DFT results

F on O's site next to a vacancy of O in monoclinic HfO2 [P21/c] (on the O site with 4 Hf neighbours at a mean 2.20 Å and the O site with 3 Hf neighbours at a mean 2.08 Å, net spin 0 μB at charge -1 and 1 μB at charge -2) was studied in r2SCAN (remark: one charge would lose its carrier to a band; this method missed its lab check), where its transition level above valence band (-1/-2) equals 4.71 eV and its transition level below conduction band (-1/-2) equals -0.13 eV.

Ta_Mo–V_Se complex in free-standing monolayer 2H-MoSe2 was studied in dielectric-dependent range-separated hybrid r2SCAN (remark: such values missed their lab check), where its transition level above valence band (0/-1) equals 0.85 eV, its transition level below conduction band (0/-1) equals 1.58 eV and its transition level relative to the vacuum level (0/-1) equals -5.13 eV.